{"formula": "bilayer with ZrSeS on top of Mo0.25W0.75Te2", "xc": "r²SCAN+rVV10", "remark": "unreliable, as it has next to no gap", "interlayer binding energy [meV/Å^2]": 15.58, "vdW gap width [Å]": 3.582, "dipole-induced potential step at the interface [eV]": 0.195}
{"formula": "interstitial F at the Al0.25Ga0.75N/GaN(0001) interface", "case": "at a coverage of 2.85 × 10¹⁴ atoms cm⁻²", "xc": "r2SCAN meta-GGA", "ΔE_seg (GaN bulk → interface) [eV]": -0.15, "ΔE_seg (Al0.25Ga0.75N bulk → interface) [eV]": -0.06, "energy of partitioning from GaN into Al0.25Ga0.75N [eV]": -0.08}
{"formula": "TiN(001) coating on wurtzite-structured AlN(11−20)", "xc": "r²SCAN+rVV10", "interfacial spacing d [Å]": 2.12}
{"formula": "orthorhombic CaZrO3(001) on a palmierite-type Ba3V2O8(01-12) substrate", "xc": "r²SCAN+rVV10 with HSE06 band edges", "VBO (film − the substrate) [eV]": 0.57, "CBO (film − the substrate) [eV]": 0.86}
{"formula": "Pm-3m ZrIr3(100) on Pnma CaZrO3(010)", "xc": "r²SCAN+rVV10 with HSE06 band edges", "remark": "this method failed a lab check: a barrier's change between two metals on one substrate", "Φ_Bn [eV]": 2.43, "Φ_Bp [eV]": 3.20}
{"formula": "WSe2", "sg": "P63/mmc", "measured": "WSe2 (2H, P63/mmc): band gap = 1.2 eV (bulk, indirect)", "xc": "dielectric-dependent hybrid r²SCAN", "calculated band gap with SOC [eV]": 1.36}
{"formula": "tetragonal Ta2Ni(101)/orthorhombic Ag3Sn(100)", "xc": "r²SCAN+rVV10", "work of interfacial separation [J/m2]": 3.05, "minimum atom–atom distance between film and substrate [Å]": 2.60, "contact potential difference Φ(film) − Φ(substrate) [eV]": -0.15}
{"formula": "Al(100) contact to monolayer SnS", "xc": "r²SCAN+rVV10", "ideal work of separation (unrelaxed) [J/m2]": 0.526, "height of the monolayer above the substrate surface [Å]": 2.923, "contact work function [eV]": 4.439, "VL shift on addition of the two-dimensional layer [eV]": -0.332}
{"formula": "H-terminated diamond(111)/CoSn2 interface", "xc": "r²SCAN with HSE06 band edges", "remark": "this method failed its lab check", "Φ_Bn [eV]": 4.80, "Φ_Bp [eV]": 0.49}
{"formula": "InGaP (43.75% In)/InGaP (31.25% In) heterostructure, strained to GaAs (001)", "xc": "HSE06 with spin–orbit coupling", "CBO (second layer − the first layer) [eV]": 0.075, "VBO (first layer − the second layer) [eV]": -0.070, "calculated band gap of the first layer [eV]": 1.955, "calculated band gap of the second layer [eV]": 1.960}
{"formula": "orthorhombic SnS(100)/cubic Mg2Ge(111)", "xc": "r²SCAN+rVV10", "work of interfacial separation [J/m2]": 0.60, "minimum atom–atom distance between film and substrate [Å]": 2.63, "interfacial dipole shift [eV]": 0.47}
{"formula": "Fm-3m Pd(111) on R-3 MgTiO3(0001)", "xc": "r²SCAN+rVV10", "remark": "this method failed a lab check: work of separation", "work of interfacial separation [J/m2]": 1.01}
{"formula": "I41md TaP(101) on Ia-3d Y3Al5O12(110)", "xc": "r²SCAN+rVV10", "remark": "this method failed a lab check: work of separation", "work of interfacial separation [J/m2]": 1.87}
{"formula": "hexagonal La(0001)/cubic AlAs(110)", "xc": "r²SCAN+rVV10", "remark": "this method failed a lab check: work of separation", "work of interfacial separation [J/m2]": 1.92}
{"formula": "Tl(0001) on TiSi2(111) (C54 structure)", "xc": "r²SCAN+rVV10", "work of separation (WoS) [J/m2]": 1.03, "adhesion energy W_ad (capped at twice the metal's surface energy) [J/m2]": 0.94, "contact angle θ [deg]": 0, "interfacial spacing d [Å]": 2.25}
{"formula": "Rh(100) contact to monolayer MoTe2", "xc": "r²SCAN+rVV10", "ideal work of separation (unrelaxed) [J/m2]": 1.858, "height of the monolayer above the substrate surface [Å]": 2.349, "contact work function [eV]": 5.200, "VL shift on addition of the two-dimensional layer [eV]": -0.799}